With r2SCAN meta-GGA, we obtain for tetragonal Zr2Ti5Co2Rh intermetallic [#127] a mean atomic volume of 16.4 A^3/atom. With r2SCAN meta-GGA, we obtain for Mg2AgGa2Al2 [C2/m] a NN Ag–Al separation of 2.57 angstrom, a NN Ga–Al separation of 2.57 angstrom and a NN Mg–Ag separation of 2.89 angstrom. With HSE06 hybrid DFT, we obtain for triclinic magnesium iron oxide Mg3Fe2O5 [#2] a theoretical min. direct gap of 3.04 eV. With r2SCAN+rVV10, we obtain for ZnInGaTe2S2 [P1] a stiffness matrix element C24 of -11.8 GPa, a stiffness matrix element C25 of -0.4 GPa, a stiffness matrix element C26 of 0.0 GPa, a stiffness matrix element C34 of -9.8 GPa, a stiffness matrix element C35 of 0.0 GPa and a stiffness matrix element C36 of 0.1 GPa. With r2SCAN meta-GGA, we obtain for rhombohedral potassium thallium yttrium oxide K4TlY3O8 [#166] an energy separation ΔE to the next valence band of 0.20 eV. Calculations on orthorhombic YScPdGa intermetallic [#38] with r2SCAN meta-GGA yield an unscreened plasma frequency of 3.19 eV, a v_F,rms of 3.79 ×10⁵ m/s, a product of resistivity and mean free path of 19.9 ×10⁻¹⁶ Ω m², a minimum plasma energy ħω_p of 1.92 eV, a largest principal plasma frequency of 4.44 eV and a resistivity scaling figure of merit ρλ for the best axis of 11.6 ×10⁻¹⁶ Ω m². With r2SCAN meta-GGA, we obtain for orthorhombic NdAuAl intermetallic [#62] an ε′(633 nm) of -3.5 and an imaginary part of the dielectric function at 633 nm of 18. Calculations on SrHg2In2 [I4/mmm] with r2SCAN meta-GGA yield an average QTAIM atomic volume of Sr of 21.7 Å^3, an average QTAIM atomic volume of Hg of 31.3 Å^3 and an average QTAIM atomic volume of In of 26.0 Å^3. Calculations on Ba2Au4AlSn3 [P-4m2] with r2SCAN meta-GGA yield a ⟨q_Bader⟩(Ba) of 1.30 e, a ⟨q_Bader⟩(Au) of -1.20 e, a ⟨q_Bader⟩(Al) of 1.22 e and a ⟨q_Bader⟩(Sn) of 0.32 e. Calculations on rhombohedral platinum telluride Pt2Te3 [#167] with r2SCAN+rVV10 yield an unscreened plasma frequency of 3.73 eV, a v_F,rms of 5.60 ×10⁵ m/s, a product of resistivity and mean free path of 20.7 ×10⁻¹⁶ Ω m², a minimum plasma energy ħω_p of 3.68 eV, a largest principal plasma frequency of 3.75 eV and a resistivity scaling figure of merit ρλ for the best axis of 20.2 ×10⁻¹⁶ Ω m². With r2SCAN shifted to the HSE06 gap, we obtain for orthorhombic BiTeO3F [#29] a refractive index in the long-wavelength limit of 2.12, a high-frequency dielectric constant of 4.51, an index of refraction n for 589 nm light of 2.19, a zero-frequency electronic birefringence Δn(0) of 0.081, a birefringence (λ = 589 nm) of 0.092 and an Abbe number (ν_d) of 25. Calculations on InSb2Se3 [P-3m1] with r2SCAN+rVV10 yield a CIELAB lightness of 72, a CIELAB a* of 4, a CIELAB b* of -4 and a colour coordinate C* (CIELAB) of 6.